{"compound": "In5Al3P7As", "space_group": "R3m", "system": "neutral In vacancy (site 2 of 5), 64-atom cell, from the pure elements", "method": "vdW-DF", "remark": "doubtful: it includes the strain energy of another functional's geometry", "ΔE_f [eV]": 3.11}
{"compound": "Sb10Se3", "space_group": "R-3m", "system": "V_Sb× (site 3 of 5), 52-atom cell, Sb-rich growth conditions", "method": "HSE06+D3(BJ)", "remark": "doubtful: it includes the strain energy of another functional's geometry", "ΔE_f [eV]": 2.49}
{"compound": "ordered In0.375Ga0.25Al0.375As", "space_group": "Cm", "system": "As_Al× (site 2 of 3), vs. pure elements, 48 atoms/cell", "method": "DFT (PBEsol)", "ΔE_f [eV]": 1.99}
{"compound": "Co6NiSi7", "space_group": "C2/m", "system": "neutral B interstitial, 28-atom cell, from the pure elements", "method": "r2SCAN meta-GGA", "remark": "doubtful: it includes the strain energy of another functional's geometry", "ΔE_f [eV]": 2.79}
{"compound": "Nb2Ti2BaO6", "space_group": "P4/mmm", "system": "O_i×, vs. pure elements, 33 atoms/cell", "method": "TM", "remark": "doubtful: it includes the strain energy of another functional's geometry", "ΔE_f [eV]": -3.49}
{"compound": "Zr6CN", "space_group": "P-31c", "system": "V_N×, vs. pure elements, 32 atoms/cell", "method": "r2SCAN+SOC", "ΔE_f [eV]": 4.24}
{"compound": "Fr2CdSe2", "space_group": "Ibam", "system": "neutral Cd vacancy, 30-atom cell, from the pure elements", "method": "r2SCAN meta-GGA", "ΔE_f [eV]": 3.59}
{"compound": "Al3InN3P", "space_group": "Pm", "system": "V_Al× (site 1 of 3), vs. pure elements, 32 atoms/cell", "method": "DFT (PBEsol)", "ΔE_f [eV]": 5.97}
{"compound": "AlMn3Sc2", "space_group": "R-3m", "system": "V_Mn×, vs. pure elements, 24 atoms/cell", "method": "r2SCAN+rVV10", "ΔE_f [eV]": 2.03}
{"compound": "ordered In0.875Al0.125As", "space_group": "Pmm2", "system": "Al_In× (site 2 of 5), vs. pure elements, 32 atoms/cell", "method": "MACE-MPA-0 (machine-learned potential)", "ΔE_f [eV]": -0.31}
{"compound": "Sc2Rh4Cu2B", "space_group": "I4/mmm", "system": "neutral Sc-on-Rh antisite, 36-atom cell, from the pure elements", "method": "PET-OMat-S (machine-learned potential)", "ΔE_f [eV]": 1.10}
{"compound": "ordered Hf0.5Ti0.5GeO4", "space_group": "Imm2", "system": "V_Ge× (site 1 of 2), vs. pure elements, 24 atoms/cell", "method": "r2SCAN+D3(BJ)-ATM", "remark": "doubtful: it includes the strain energy of another functional's geometry", "ΔE_f [eV]": 11.36}
{"compound": "Rh2IrHf", "space_group": "P4/mmm", "system": "V_Hf×, vs. pure elements, 32 atoms/cell", "method": "r2SCAN meta-GGA", "ΔE_f [eV]": 6.01}
{"compound": "In6AlP6Sb", "space_group": "R3m", "system": "neutral In vacancy (site 3 of 6), 42-atom cell, from the pure elements", "method": "SevenNet-l3i5 (machine-learned potential)", "ΔE_f [eV]": 0.59}
{"compound": "BiLa2O5", "space_group": "C2", "system": "O_i×, vs. pure elements, 32 atoms/cell", "method": "r2SCAN+D3(BJ)-ATM", "remark": "doubtful: it includes the strain energy of another functional's geometry", "ΔE_f [eV]": -1.17}
{"compound": "PtIrBa2Ge", "space_group": "P4/nmm", "system": "V_Ir×, vs. pure elements, 30 atoms/cell", "method": "DFT (PBEsol)", "ΔE_f [eV]": 1.27}
{"compound": "YTlSeTe", "space_group": "R3m", "system": "neutral Se interstitial, 28-atom cell, from the pure elements", "method": "PET-OMat-S (machine-learned potential)", "ΔE_f [eV]": 0.60}
{"compound": "In3Cu2Au3Pd", "space_group": "P-62m", "system": "Au_In×, vs. pure elements, 27 atoms/cell", "method": "r2SCAN+SOC", "remark": "doubtful: it includes the strain energy of another functional's geometry", "ΔE_f [eV]": 0.10}
{"compound": "InPt6Ti", "space_group": "P4/mmm", "system": "V_In×, vs. pure elements, 32 atoms/cell", "method": "vdW-DF2", "remark": "doubtful: it includes the strain energy of another functional's geometry", "ΔE_f [eV]": -0.05}
{"compound": "Sn2HfSiO8", "space_group": "Immm", "system": "V_Sn×, vs. pure elements, 24 atoms/cell", "method": "SevenNet-0 (machine-learned potential)", "ΔE_f [eV]": 10.12}
{"compound": "Pd4TiZrHfAs4", "space_group": "P1", "system": "V_As× (next to 4 Pd, 2 Ti and 2 Zr), vs. pure elements, 33 atoms/cell", "method": "r2SCAN+SOC", "remark": "doubtful: it includes the strain energy of another functional's geometry", "ΔE_f [eV]": 3.06}
{"compound": "SrMg2Pd", "space_group": "Cmcm", "system": "neutral Mg vacancy, 32-atom cell, from the pure elements", "method": "HSE06 hybrid DFT", "remark": "doubtful: it includes the strain energy of another functional's geometry", "ΔE_f [eV]": 1.17}
{"compound": "Ga2In4P3Sb3", "space_group": "C2", "system": "Ga_P× (next to 1 Ga and 3 In), vs. pure elements, 24 atoms/cell", "method": "r2SCAN+SOC", "remark": "doubtful: it includes the strain energy of another functional's geometry", "ΔE_f [eV]": 1.54}
{"compound": "ordered CsCl0.75Br0.25", "space_group": "I4/mmm", "system": "V_Cs× (next to 2 Br and 4 Cl), vs. pure elements, 32 atoms/cell", "method": "DFT (PBEsol)", "ΔE_f [eV]": 5.03}
{"compound": "RbAmCO5", "space_group": "P63/mmc", "system": "neutral O vacancy (3-fold site), 48-atom cell, from the pure elements", "method": "DFT (PBEsol)", "ΔE_f [eV]": 4.55}
{"compound": "CoRhSrSi2", "space_group": "I-4m2", "system": "V_Co×, vs. pure elements, 25 atoms/cell", "method": "HSE06 hybrid DFT", "remark": "doubtful: it includes the strain energy of another functional's geometry", "ΔE_f [eV]": 1.55}
{"compound": "GaZnSr", "space_group": "Imm2", "system": "V_Ga×, vs. pure elements, 24 atoms/cell", "method": "HSE06 hybrid DFT", "remark": "doubtful: it includes the strain energy of another functional's geometry", "ΔE_f [eV]": 1.59}
{"compound": "Al6CuCo5", "space_group": "Cmmm", "system": "V_Al× (next to 6 Al, 6 Co and 2 Cu), vs. pure elements, 36 atoms/cell", "method": "r2SCAN meta-GGA", "remark": "doubtful: it includes the strain energy of another functional's geometry", "ΔE_f [eV]": 2.83}
{"compound": "Ga3Al2BAs6", "space_group": "P3m1", "system": "neutral Al-on-Ga antisite (site 3 of 3), 48-atom cell, from the pure elements", "method": "SevenNet-0+D3(BJ) (machine-learned potential)", "ΔE_f [eV]": -0.30}
{"compound": "Zn5HgSe6", "space_group": "R3", "system": "Zn_i×, vs. pure elements, 24 atoms/cell", "method": "r2SCAN meta-GGA", "ΔE_f [eV]": 2.05}
{"compound": "RhHfP", "space_group": "P31m", "system": "Hf_Rh×, vs. pure elements, 27 atoms/cell", "method": "SG4", "ΔE_f [eV]": 1.46}
{"compound": "ordered InAs0.2Sb0.8", "space_group": "Cm", "system": "V_Sb× (site 2 of 4), vs. pure elements, 30 atoms/cell", "method": "r2SCAN+D3(BJ)-ATM+SOC", "remark": "doubtful: it includes the strain energy of another functional's geometry", "ΔE_f [eV]": 2.66}